Calculated properties

BaNdReN4 (space group P21/m, no. 11)
functional: r2SCAN
energy offset between the first and second valence bands: 0.19 eV

ordered Ba0.5Ca0.5PdP (space group P-3m1, no. 164)
functional: r2SCAN
electric field gradient (EFG) Vzz at barium nuclei: -11.3 ×10²¹ V/m²
quadrupole asymmetry parameter for barium: 0.00
magnitude of CQ(Ba): 64.6 MHz
highest nuclear quadrupole resonance frequency of barium: 32.3 MHz
electric field gradient (EFG) Vzz at calcium nuclei: -0.74 ×10²¹ V/m²
quadrupole asymmetry parameter for calcium: 0.00

Nb4CoP (space group P4/mcc)
functional: r2SCAN
electric field gradient (EFG) Vzz at niobium nuclei: 4.09 ×10²¹ V/m²
quadrupole asymmetry parameter for niobium: 0.71
magnitude of CQ(Nb): 31.6 MHz
highest nuclear quadrupole resonance frequency of niobium: 5.05 MHz
electric field gradient (EFG) Vzz at cobalt nuclei: 1.39 ×10²¹ V/m²
quadrupole asymmetry parameter for cobalt: 0.00

Ba4Pd2Pt (space group I-42d, no. 122)
functional: r2SCAN
average Bader volume per Ba atom: 29.2 Å3
average Bader volume per Pd atom: 38.1 Å3
average Bader volume per Pt atom: 39.6 Å3